First-principles data

1. BaCuTiS₃ (Cmcm): r2SCAN and HSE06 electronic permittivity 7.00, ionic permittivity 12.0, refractive index 2.65, birefringence 0.393, reflectance below the gap 0.204, electronic polarisability 19.6 Å³ per formula unit
2. WMo₂Se₂S₄ (P3m1), mobile holes (h⁺): HSE06 + SOC Seebeck coefficient at 600 K (doping 1e+18 per cm³) 593 μV/K, Seebeck coefficient at 600 K (doping 1e+19 per cm³) 396 μV/K, Seebeck coefficient at 600 K (doping 1e+20 per cm³) 206 μV/K, Seebeck coefficient at 600 K (doping 1e+21 per cm³) 79 μV/K
3. NaSr2AlP3 (C2/m), at 600 K: r2SCAN frequency below which heat is carried (50%) 36 cm-1, frequency below which heat is carried (90%) 200 cm-1
4. CdIn₄P₄Se (R3m), at a temperature of 600 K: r2SCAN+rVV10 median free path (heat carriers) 40 nm, median speed (heat carriers) 2.1 km/s, median lifetime (heat carriers) 20 ps